{"compound": "zirconium(III) chloride (ZrCl₃)", "space_group": "Cmcm", "method": "r²SCAN+D4", "density [g/cm³]": 3.31, "energy above competing phases [meV/atom]": 54, "measured": "ZrCl3 (phase not stated): density = 3.05 g/cm³"}
{"compound": "Ag₂V₃PoS₆", "space_group": "P6̄2m", "method": "r²SCAN", "density [g/cm³]": 5.78, "energy above competing phases [meV/atom]": -20, "cohesive energy [eV/atom]": 4.14}